Simulation summary

Task: estimate the r2SCAN result for a Cd-on-Ga substitution (Cd_Ga) (12-fold site) in CaPtGa5 (space group P4/mmm) (1 in 20).
Answer: a 4.385 Å, c 6.827 Å, mean distance between the dopant and its 12 nearest neighbours 3.054 Å and ΔV/V (per-atom volumes) 0.981 %

Q: What does r2SCAN+D3(BJ) give for NbW2ReSe8 (space group Imm2)?
A: The a is 3.311 Å, the unit-cell parameter b is 26.14 Å and the c is 5.734 Å.

Task: estimate the r2SCAN result for GeSi5 (space group Cc).
Answer: a 6.703 Å, unit-cell parameter b 11.63 Å and c 6.705 Å

Task: estimate the r2SCAN result for a Ru-on-Fe substitution (Ru_Fe) in Sr3HfFe2O9 (space group P-3m1) (1 in 6).
Answer: a 5.580 Å, c 6.851 Å, mean distance between the dopant and its 6 nearest neighbours 1.937 Å and ΔV/V (per-atom volumes) 1.880 %

Q: What does r2SCAN give for In7P3As3Sb (space group Imm2)?
A: The a is 4.304 Å, the unit-cell parameter b is 4.304 Å and the c is 42.57 Å.

Task: estimate the r2SCAN result for TiNb2Mo4Al (space group R-3m).
Answer: a 4.505 Å, c 21.96 Å, mass density 8.321 g/cm3, mean nearest-neighbor separation 2.715 Å and minimum interatomic distance 2.680 Å

Q: What does r2SCAN give for a La-on-Nb substitution (La_Nb) in Nb4O5 (space group P4_2/nmc) (1 in 16)?
A: The a is 6.714 Å, the c is 4.907 Å, the mean distance between the dopant and its 5 nearest neighbours is 2.328 Å and the ΔV/V (per-atom volumes) is 3.601 %.

Task: estimate the r2SCAN result for a Sb-on-Te substitution (Sb_Te) (site 3 of 4) in Cd2ZnSeTe2 (space group P3m1) (1 in 16).
Answer: a 4.409 Å, c 21.93 Å, mean distance between the dopant and its 4 nearest neighbours 2.747 Å and ΔV/V (per-atom volumes) -0.296 %

Q: What does r2SCAN give for Sn substituting for Ga (next to 12 Ga) in HfGa7 (space group Fm-3m) (1 in 28)?
A: The a is 8.259 Å, the mean distance between the dopant and its 12 nearest neighbours is 3.014 Å and the ΔV/V (per-atom volumes) is 1.487 %.

Q: What does r2SCAN give for a Mn-on-Ge substitution (Mn_Ge) in D03 Fe3Ge (1 in 8)?
A: The a is 5.760 Å, the mean distance between the dopant and its 8 nearest neighbours is 2.485 Å and the ΔV/V (per-atom volumes) is 0.387 %.

Q: What does PBEsol give for Pt substituting for Ni (next to 2 Cu, 6 Fe and 4 Ni) in Fe5Ni6Cu (space group Cmmm) (1 in 18)?
A: The a is 3.525 Å, the unit-cell parameter b is 10.62 Å, the c is 7.028 Å, the mean distance between the dopant and its 12 nearest neighbours is 2.545 Å and the ΔV/V (per-atom volumes) is 1.513 %.

Q: What does r2SCAN give for a Cd-on-In substitution (Cd_In) (site 3 of 6) in In3N2P (space group P3m1) (1 in 18)?
A: The a is 3.714 Å, the c is 18.52 Å, the average distance from the dopant site to its nearest neighbor is 2.185 Å and the ΔV/V (per-atom volumes) is -0.735 %.

Q: What does r2SCAN give for pyrite-type PdN2 (space group Pa-3)?
A: The a is 5.017 Å.

Task: estimate the r2SCAN result for an Al-on-Ga substitution (Al_Ga) in ZrCu2Ga (space group Fm-3m) (1 in 8).
Answer: a 6.184 Å, mean distance between the dopant and its 8 nearest neighbours 2.650 Å and ΔV/V (per-atom volumes) 0.143 %

Q: What does r2SCAN give for HfSi2C3 (space group P3m1)?
A: The a is 3.225 Å and the c is 16.15 Å.

Q: What does r2SCAN give for Be substituting for Al in A15 Nb3Al (space group Pm-3n) (1 in 8)?
A: The a is 5.166 Å, the mean distance between the dopant and its 12 nearest neighbours is 2.835 Å and the ΔV/V (per-atom volumes) is -0.942 %.

Task: estimate the r2SCAN+D3(BJ) result for NbMo3S3Se5 (space group Cm).
Answer: a 25.95 Å, unit-cell parameter b 3.297 Å and c 5.704 Å

Q: What does r2SCAN give for Ti2WCu (space group P4/mmm)?
A: The a is 3.175 Å and the c is 6.025 Å.

Task: estimate the PBEsol result for FeGeOS (space group P2_12_12_1).
Answer: a 4.331 Å, unit-cell parameter b 7.177 Å, c 7.432 Å, mass density 5.076 g/cm3, mean nearest-neighbor separation 1.994 Å and minimum interatomic distance 1.875 Å

Task: estimate the r2SCAN result for RhCo2Ni2Al5 (space group P4/mmm).
Answer: a 2.896 Å, c 14.22 Å, mass density 6.585 g/cm3, mean nearest-neighbor separation 2.478 Å and minimum interatomic distance 2.461 Å

Q: What does r2SCAN+rVV10 give for a Nb-on-Mo substitution (Nb_Mo) (site 2 of 2) in VMo2TaS8 (space group Pmm2) (1 in 4)?
A: The a is 3.239 Å, the unit-cell parameter b is 12.21 Å, the c is 5.617 Å, the mean distance between the dopant and its 6 nearest neighbours is 2.453 Å and the ΔV/V (per-atom volumes) is 1.415 %.

Task: estimate the r2SCAN result for CaIn6Ga (space group P4/mmm).
Answer: a 6.823 Å and c 4.353 Å

Task: estimate the r2SCAN result for a Si-on-P substitution (Si_P) (site 2 of 3) in In5GaP6 (space group P1) (1 in 18).
Answer: a 5.825 Å, unit-cell parameter b 7.149 Å, c 8.264 Å, mean distance between the dopant and its 4 nearest neighbours 2.519 Å and ΔV/V (per-atom volumes) 0.400 %

Q: What does r2SCAN give for Mn substituting for Mg in Mg3Ru3Ga2B (space group P31m) (1 in 9)?
A: The a is 6.802 Å, the c is 3.092 Å, the mean distance between the dopant and its 13 nearest neighbours is 2.742 Å and the ΔV/V (per-atom volumes) is -0.806 %.

Task: estimate the PBEsol result for V substituting for Fe in L12 Fe3Ga (space group Pm-3m) (1 in 24) (remark: doubtful).
Answer: a 3.599 Å, mean distance between the dopant and its 12 nearest neighbours 2.559 Å and ΔV/V (per-atom volumes) 0.045 %

Task: estimate the r2SCAN result for TiRu2NiAl2 (space group P4mm).
Answer: a 3.025 Å and c 8.719 Å

Task: estimate the r2SCAN result for Y substituting for Hf (6-fold site) in Hf3Si2 (space group P4/mbm) (1 in 18).
Answer: a 7.011 Å, c 3.695 Å, mean distance between the dopant and its 6 nearest neighbours 2.847 Å and ΔV/V (per-atom volumes) 1.570 %

Q: What does r2SCAN give for Au4Ag7 (space group P-6m2)?
A: The a is 9.125 Å and the c is 2.814 Å.

Q: What does r2SCAN give for Ag substituting for Cu in SrCu2B2O6 (space group I4/mcm) (1 in 8) (remark: not the ground state)?
A: The a is 9.085 Å, the c is 6.637 Å, the mean distance between the dopant and its 4 nearest neighbours is 2.097 Å and the ΔV/V (per-atom volumes) is 1.339 %.

Task: estimate the PBEsol result for Mg substituting for Ag in Au3Ag2Sn2 (space group C2/m) (1 in 8).
Answer: a 11.08 Å, unit-cell parameter b 3.820 Å, c 6.676 Å, mean distance between the dopant and its 12 nearest neighbours 3.029 Å and ΔV/V (per-atom volumes) 1.563 %

Q: What does r2SCAN give for a Br-on-Te substitution (Br_Te) in zincblende MgTe (1 in 27)?
A: The a is 6.459 Å, the mean distance between the dopant and its 4 nearest neighbours is 2.864 Å and the ΔV/V (per-atom volumes) is -0.324 %.

Task: estimate the r2SCAN result for a N-on-O substitution (N_O) (1-fold site) in MoPO5 (space group P4/n) (10% N).
Answer: a 6.263 Å, c 4.256 Å, average distance from the dopant site to its nearest neighbor 1.654 Å and ΔV/V (per-atom volumes) 2.382 %